{"compound": "transition state in the aqueous cleavage of the Zr-N bond of ZrF3-NH2 (a cluster model of the oxidised surface of a nitride of Zr) by OH⁻", "system": "3 further explicit waters, etchant at 1 mol/L, hydrolysis; at this point: Zr-N breaks", "method": "B3LYP-D4/C-PCM", "zirconium–nitrogen separation along the bond to the leaving group [Å]": 3.180, "magnitude of the unstable-mode frequency [1/cm]": 100}
{"compound": "monolayer HfS2 on a polar monolayer of CuInP2Se6", "system": "√3×√3 on 1×1 cells, rotated by 30°, the polar layer strained to fit, as the polar layer's dipole switches from away from HfS2 to toward it", "method": "rev-vdW-DF2", "remark": "not checked against measurements; rough, as the gap is nearly or fully closed", "change in electrostatic potential discontinuity (vacuum above the slab minus vacuum below it) [V]": 0.605, "Δ[E_VBM(HfS₂) − E_VBM(polar layer)] [eV]": -0.265, "variation of the conduction band offset (CBO), taken as HfS₂ minus the polar layer [eV]": -0.272, "change in the interlayer electrostatic potential offset (mean over HfS₂ atoms minus mean over polar-layer atoms) [V]": 0.275}
{"compound": "NiSi₂ thermal ALD (Ni(Me-amd)2/purge/SiH₃CH₃/purge) on the Si-terminated (111) surface of NiSi₂", "system": "doses: 10 Pa for 2 s then 100 Pa for 10 s, with 5 s purges, Me-amd: N,N'-dimethylacetamidinate", "method": "a mean-field microkinetic model on RPBE//rev-vdW-DF2 (worse than guessing on published processes)", "remark": "this model missed its lab check; growth from the precursor alone may be false; the precursor already loosens a ligand as it lands; the model has no sink for the precursor's carbon, so any that stays limits growth; saturation is unsure, as dense layers rebuild the surface; no growth of NiSi2, with solid C favoured; that may be false, as this functional puts deposition too far uphill", "net GPC (Ni, 300 °C) [atoms/nm²]": 0.00, "net GPC (Si, 300 °C) [atoms/nm²]": 0.00}
{"compound": "solid Cd(C12H28NP2Te2)2 (C12H28NP2Te2 has SMILES CC(C)P(=[Te])(N=P([Te-])(C(C)C)C(C)C)C(C)C)", "system": "P-1 phase, molecular solid, 4 formula units in each primitive cell", "method": "rev-vdW-DF2", "⟨Cd–Te⟩ [Å]": 2.843, "shortest intermolecular carbon–hydrogen contact distance [Å]": 2.55, "minimum intermolecular H–H distance [Å]": 2.00, "shortest intermolecular tellurium–hydrogen contact distance [Å]": 2.82}
{"compound": "a-HfO₂ with OH coverage of 6.7 nm⁻²", "system": "Cl atom (in Cl5W; bonded to W, and to Hf of the surface) of reacted WCl6 (split into Cl5W (on Hf and O) and Cl (on Hf)), θ = 0.84 nm⁻²", "method": "PBEsol ΔSCF on r²SCAN+rVV10 geometries", "remark": "not checked against measurements; one small patch, and a learned potential made the glass; other products may be lower", "Cl 2p3/2 BE shift (reference: Cl attached to W in WCl₆ vapor) [eV]": -1.89}
{"compound": "regular N atom near the interface of nitrided SiO2 on the polar faces of 4H-SiC", "system": "1.2 Å into the amorphous SiO2 from interface 1, the Si face, (0001), of 4H-SiC against nitrided SiO2, total charge +1, reaction: H in a bond of the channel → H on the interface's N", "method": "r²SCAN + transition-state theory with a kT/h prefactor", "remark": "one path at one site in one model; not checked against measurements", "log10 of the zero-point-energy-corrected forward reaction frequency in Hz (s⁻¹) at 125 °C": 9.3, "log10 of the zero-point-energy-corrected forward reaction frequency in Hz (s⁻¹) at 400 °C": 11.0, "log10 k_r (s⁻¹, ZPE-corrected, T = 125 °C)": -12.3, "log10 k_r (s⁻¹, ZPE-corrected, T = 400 °C)": -1.8}
{"compound": "reactant complex of the gas-phase ligand exchange Ti(N(CH3)2)4 + BCl3 → Ti(N(CH3)2)3Cl + BCl2N(CH3)2", "system": "multiplicity: singlet", "method": "PBE0-D3(BJ)//ωB97X-D3(BJ)", "remark": "not checked against measurements", "enthalpy at 298 K with respect to the infinitely separated reactants [kJ mol⁻¹]": -147.3}
{"compound": "diamond-cubic germanium", "system": "substitutional Cu (Cu_{Ge}), at the measured lattice, charge 0, spin 1/2, about Cs symmetry, nucleus: Ge with 4 Ge at 2.45 to 2.46 Å, 6.17 Å from the atom with the most spin, mean of 2 alike", "method": "HSE06", "remark": "probably depends on the cell's size; sensitive to the k-mesh", "integrated spin magnetization in the atom's Voronoi volume [electrons]": 0.031, "spin-up minus spin-down s occupation in the atom's PAW sphere [electrons]": 0.001, "N_p↑ − N_p↓ in the atom's PAW sphere [electrons]": 0.018, "d-projected spin magnetization within the atom's PAW sphere [electrons]": 0.001}
{"compound": "amorphous In-Ga-Zn-O (In:Ga:Zn = 1:2:1)", "system": "O atom (bonded to 2 In, 1 Ga and 1 Zn at 1.84 to 2.59 Å), defect-free, melt-quenched sample 7", "method": "HSE06 on r²SCAN geometries", "remark": "such values missed their lab check; a learned potential made the glass", "nuclear quadrupole coupling constant C_Q of ¹⁷O [MHz]": 3.75}
{"compound": "CuAu-I ordered In₀.₅Ga₀.₅As", "system": "H-Si pair (Hᵢ–Si_{In}), In and Ga in alternate (001) planes (the real alloy is mostly random), charge 0, atom: As with 1 Si at 2.39 Å, 2 Ga at 2.51 to 2.52 Å and 1 In at 2.65 Å, 2.4 Å from the defect", "method": "HSE06 ΔSCF on r²SCAN geometries", "remark": "such values missed their lab check; one k-point can split like atoms by about 0.3 eV", "ΔBE(As 3d) vs. defect-free bulk [eV]": 0.26}
{"compound": "reaction MoH2Cp2* → MoH2(Cp)* + (Cp)* on Mo(110) precovered with 1.7 (Cp) per nm²", "system": "surface cell area 1.75 nm²", "method": "harmonic transition-state theory on r²SCAN+rVV10//rev-vdW-DF2", "remark": "the same calculation in rev-vdW-DF2 missed its lab check on clean surfaces' barriers; an adsorbate's ring lies on the surface, and has nearly left its metal; may be too fast, as any rise to the separated fragments isn't counted", "decadic logarithm of the forward rate coefficient in s⁻¹ at 200 °C": 9.4, "decadic logarithm of the forward rate coefficient in s⁻¹ at 300 °C": 10.0, "decadic logarithm of the forward rate coefficient in s⁻¹ at 400 °C": 10.5}
{"compound": "the reaction CoCp(CO)2* → Co(CO)2* + (Cp)* on Si-terminated CoSi2(111) precovered with 8.1 H per nm²", "system": "1.49 nm² cell", "method": "rev-vdW-DF2", "remark": "this method missed its lab check on clean surfaces' barriers; the layer has a lower arrangement that the search missed; DFT didn't follow the whole path", "activation energy from the adsorbed reactant [eV]": 0.70, "energy of the activated complex relative to the reactant in the gas phase [eV]": -0.68}